According to PBEsol on HSE06 geometries, Y on Hf's site next to Zr on Hf's site in monoclinic HfO2 [P21/c] (charge +1, spin 1, about C1 symmetry, nucleus: Zr with 7 O at 2.00 to 2.27 Å, part of the defect, 3.65 Å from the atom with the most spin) (remark: the isotropic part lacks core polarization) has a ⁹¹Zr anisotropic hyperfine coupling constant b (A∥ = a + 2b) of -0.05 MHz.
According to PBEsol on HSE06 geometries, the Ta–Ga complex (Ta<sub>Zr</sub>–Ga<sub>Zr</sub>) in monoclinic ZrO<sub>2</sub> (charge +1, spin 1/2, about C1 symmetry, nucleus: Zr with 7 O at 2.04 to 2.27 Å, 2.27 Å from the atom with the most spin) (remark: a lower, rearranged state exists; the isotropic part lacks core polarization) has a ⁹¹Zr anisotropic hyperfine coupling constant b (A∥ = a + 2b) of 0.44 MHz.
At the r2SCAN on HSE06 geometries level, the H–Zr complex (H<sub>i</sub>–Zr<sub>Al</sub>) in alpha-Al<sub>2</sub>O<sub>3</sub> [R-3c, No. 167] (charge -1, spin 1/2, about C1 symmetry, nucleus: Zr with 1 H at 1.77 Å and 6 O at 2.07 to 2.22 Å, part of the defect and with the most spin) (remark: hardly checked against measurements for such a metal; the orbital term is left out, and may be large; the isotropic part lacks core polarization; in a test radical the isotropic part was over 25% off the all-electron value) shows a ⁹¹Zr anisotropic hyperfine coupling constant b (A∥ = a + 2b) of 23.1 MHz.
According to DD-PBE0 on HSE06 geometries, the Zr–Ge complex (Zr<sub>Al</sub>–Ge<sub>Al</sub>) in wurtzite AlN (charge -1, spin 1/2, about Cs symmetry, nucleus: Zr with 4 N at 2.01 to 2.28 Å and 1 Ge at 2.60 Å, part of the defect and with the most spin) (remark: hardly checked against measurements for such a metal; the orbital term is left out, and may be large; the isotropic part lacks core polarization) has a ⁹¹Zr anisotropic hyperfine coupling constant b (A∥ = a + 2b) of 13.6 MHz.
According to PBEsol on HSE06 geometries, the vacancy–W complex (V<sub>O</sub>–W<sub>Hf</sub>) in HfZrO<sub>4</sub> [Pc, No. 7] (polar orthorhombic phase, Hf and Zr in alternate (001) planes, charge -1, spin 1/2, on the O site with 1 Hf and 2 Zr at a mean 2.11 Å, about C1 symmetry, nucleus: Zr with 6 O at 2.02 to 2.27 Å, 3.1 Å from the atom with the most spin) (remark: hardly checked against measurements for such a metal; this charge is never the stable one; the ground state is unsure; the isotropic part lacks core polarization) has a ⁹¹Zr anisotropic hyperfine coupling constant b (A∥ = a + 2b) of -2.45 MHz.